r2SCAN+rVV10 run on orthorhombic AuSn₂Bi (Cmcm, #63) finished: bulk modulus B0 = 57 GPa
r²SCAN run on orthorhombic PtGeS (Pca2₁, #29) finished: bulk modulus B0 = 147 GPa
r²SCAN run on monoclinic Ca₂Zn (C2/m, #12) finished: bulk modulus B0 = 24 GPa
r²SCAN run on tetragonal CoRh₂Pt (P4/mmm, #123) finished: bulk modulus B0 = 248 GPa
r²SCAN run on tetragonal La₅AuSi₂ (I4/mcm, #140) finished: bulk modulus B0 = 51 GPa
r²SCAN run on PdRhF6 (P21/c) finished: bulk modulus B0 = 51 GPa
r2SCAN+rVV10 run on AgIn2PSe2 (I-4m2) finished: bulk modulus B0 = 59 GPa
r²SCAN run on monoclinic BaSr₆Zn₂ (C2/m, #12) finished: bulk modulus B0 = 15 GPa
r²SCAN run on monoclinic Cu₅Al (C2/m, #12) finished: bulk modulus B0 = 155 GPa
r²SCAN run on YbOs2 (P63/mmc) finished: bulk modulus B0 = 217 GPa
r²SCAN run on orthorhombic CuInTiSe₂S (Cmcm, #63) finished: bulk modulus B0 = 41 GPa
r²SCAN run on tetragonal La₃MgSn₁₂ (P4/mmm, #123) finished: bulk modulus B0 = 57 GPa
r²SCAN run on tetragonal Rh₆In₂C (P4/mmm, #123) finished: bulk modulus B0 = 217 GPa
r²SCAN run on BaZnOSe (P3m1) finished: bulk modulus B0 = 57 GPa
r²SCAN run on orthorhombic CaMg₂Zn (Cmcm, #63) finished: bulk modulus B0 = 38 GPa
r²SCAN run on LaIr3Cu2 (P6/mmm) finished: bulk modulus B0 = 193 GPa
r²SCAN run on Ti6Al2Ge (P-62m) finished: bulk modulus B0 = 121 GPa
r²SCAN run on SrYPd2 (P4/mmm) finished: bulk modulus B0 = 61 GPa
r²SCAN run on cubic BaFeGa₃ (Pm3̄m, #221) finished: bulk modulus B0 = 62 GPa
r²SCAN run on ruarsite (RuAsS) (P2₁/c, #14) finished: bulk modulus B0 = 166 GPa
r²SCAN run on cubic Sc₃SiN (Pm3̄m, #221) finished: bulk modulus B0 = 125 GPa
r²SCAN run on tetragonal FeNi₂Zn (I4/mmm, #139) finished: bulk modulus B0 = 182 GPa
r²SCAN run on trigonal InRu₂O₆ (P3̄m1, #164) finished: bulk modulus B0 = 141 GPa
r²SCAN run on monoclinic Ca₄IrZn (C2/c, #15) finished: bulk modulus B0 = 30 GPa
r²SCAN run on B2 AgCd finished: bulk modulus B0 = 88 GPa
r²SCAN run on tetragonal CoIr₄Ga₅ (P4/mmm, #123) finished: bulk modulus B0 = 231 GPa
r²SCAN run on tetragonal Ca₂YCu₂ (P4/mbm, #127) finished: bulk modulus B0 = 44 GPa
r²SCAN run on Nb14WPd (Cmmm) finished: bulk modulus B0 = 186 GPa
r2SCAN+U run on BaDyFe2O5 (Pmma) finished: bulk modulus B0 = 142 GPa
r²SCAN run on tetragonal Sr₂Sc₂O₅ (P4/mmm, #123) finished: bulk modulus B0 = 123 GPa
r²SCAN run on orthorhombic BaSrGa₄ (Immm, #71) finished: bulk modulus B0 = 44 GPa
r²SCAN run on tetragonal Y₃Pd₂Al (P4/mmm, #123) finished: bulk modulus B0 = 82 GPa